We ran RPBE + Boltzmann transport on hcp Ca and found that its ρa(295 K), phonon-limited is 8.50 μΩ·cm, its ρph along the c axis at 295 K is 6.56 μΩ·cm and its phonon-limited electrical resistivity at 295 K, averaged over directions is 7.74 μΩ·cm.
We ran PW6B95-D3(BJ)//ωB97X-D3(BJ) on the pre-reaction adduct for gas-phase formation of Hf(OSiH₂OSiH₂OH)Cl₃ and HCl from HfCl₄ and HOSiH₂OSiH₂OH (singlet; second reactant: a molecular model of a pair of neighbouring silanols; surface modeled: silica) (remark: not checked against measurements) and found that its H − H(separated reactants) at 298 K is -123.6 kJ/mol.
We ran rev-vdW-DF2 on CCHC on O-precovered Rh(111) (13.9 O/nm²) (periodic surface cell of 1.01 square nanometres) (remark: the surface itself rearranges; the layer rearranges into a higher form than its reference, and a lower one may exist; an adsorbed state may be short-lived) and found that its shortest C-Rh distance (adsorbate C, surface Rh) is 1.89 Å, its C–C bond distance in the adsorbate is 1.40 Å and its C-H bond length of the adsorbed species is 1.09 Å.
When an SnS-type monolayer of SnSe (at +1% biaxial strain, uniform polarization reversal at fixed lattice) is calculated with LDA (remark: not checked against measurements), the polarization switching barrier is 0.40 meV per 4-atom cell.
When H at an interstitial site in zinc-blende Ge₀.₅Si₀.₅ (ordered model, q = +1, without phonon-carrier scattering) is calculated with HSE06 (partly with r2SCAN force constants) + T-matrix and Boltzmann transport (remark: the same calculation in r2SCAN missed its lab check on dopants that give free carriers; the real, disordered material conducts heat much less well; rough, as an atom is too loosely held to be harmonic), the lattice thermal conductivity at 300 K for a defect concentration of 1 × 10¹⁷ cm⁻³ is 133 W m⁻¹ K⁻¹, the phonon thermal conductivity at 300 K and a defect density of 1 × 10¹⁸ cm⁻³ is 131 W m⁻¹ K⁻¹, the κ_lat(300 K) at a defect concentration of 1×10¹⁹ cm⁻³ is 120 W m⁻¹ K⁻¹, the lattice contribution to the thermal conductivity at 300 K with 1 × 10²⁰ defects per cm³ is 86.2 W m⁻¹ K⁻¹ and the κL at 300 K with 1 × 10²¹ defects/cm³ is 43.3 W m⁻¹ K⁻¹.
When the aqueous cleavage of the B-O bond of [B(OH)3-OSiH3]⁻ (a cluster model of borosilicate glass) by H3PO4 (microsolvated by 3 additional H2O, c(etchant) = 1 mol/L, dissociative path) is calculated with LC-ωPBE-D3(BJ)/SMD//B3LYP-D4 (remark: this method missed its lab check), the Gibbs free energy of association of the separated reactants into the reactant complex at 25 °C is -12.1 kJ/mol, the Gibbs energy of the first transition state relative to the separated reactants (B-O breaks, 25 °C) is 8.3 kJ/mol, the ΔG(separated reactants → intermediate) for bond cleavage without replacement at 25 °C is -33.3 kJ/mol, the free energy of the second transition state (formation of the B–O bond) relative to the isolated reactants at 25 °C is 5.3 kJ/mol and the ΔG(separated reactants → product complex) at 25 °C is -7.4 kJ/mol.
We ran HSE06 on r2SCAN geometries on an O atom (bonded to 3 Ga; 2.85 Å from the defect) at an O vacancy (charge 0; the missing O was bonded to 1 Ga and 2 Zn; nearest metals Ga at 1.4 Å, Zn at 1.6 Å, Zn at 2.2 Å, Ga at 3.1 Å and Ga at 3.5 Å) in a-Ga-Zn-O (cation ratio Ga:Zn = 1:1) (remark: such values missed their lab check; a learned potential made the glass) and found that its ¹⁷O C_Q is -2.87 MHz.
We ran r2SCAN on an As substitutional adjacent to a C interstitial in diamond (C) (charge 0, Cs symmetry, local vibrational mode: the highest of 4 found about its light atoms, mainly a stretch of C-C) (remark: the defect's name may not fit its relaxed structure; the defect has a further local mode, which wasn't calculated) and found that its harmonic vibrational frequency shift on substituting ¹³C for the defect's ¹²C is -25.8 cm^-1 and its harmonic frequency shift on substituting ¹³C for ¹²C at a neighbouring site 1.33 Å from the defect C atom is -38.6 cm^-1.